Computed values

amorphous InGaZnO4 of low density (5.24 g/cm³), O atom (bonded to 1 Ga and 2 Zn; 3.89 Å from the defect) at an O vacancy (charge 0; the missing O was bonded to 1 In and 3 Zn; nearest metals Zn at 1.8 Å, In at 1.9 Å, Zn at 2.3 Å and Zn at 2.7 Å) | DFT (r2SCAN) (remark: such values missed their lab check; a learned potential made the glass) | ¹⁷O NMR quadrupolar coupling parameter C_Q: 4.52 MHz | EFG asymmetry parameter η: 0.84